Simulation summary

HSE06 run on NbMnO₄ (P2/c, no. 13) finished: calculated band gap = 2.05 eV
HSE06 run on ZnCu₂O₃ (Pmmn, no. 59) finished: calculated band gap = 3.33 eV